tetragonal Au2Pb2BiSb (P-4m2) by r2SCAN meta-GGA (remark: doubtful) -> DOS within ~0.4 eV of EF 0.315 states/eV per atom
orthorhombic CrCu3Te2Se2 (Cmm2) by HSE06 hybrid DFT -> DOS within ~0.4 eV of EF 0.359 states/eV per atom, spin polarisation near the Fermi level 40.64 %, maximum local spin moment 2.751 μB, energy relative to the composition-weighted average of CrCu3Se4 and CrCu3Te4 in their P-43m forms 1.131 meV/atom
monoclinic Cu2AgNi3O6 (C2/m) by DFT-LDA -> DOS within ~0.4 eV of EF 0.561 states/eV per atom, spin polarisation near the Fermi level 17.38 %, maximum local spin moment 1.088 μB
Au3Cu5 (Cmmm) by vdW-DF-cx -> DOS within ~0.4 eV of EF 0.287 states/eV per atom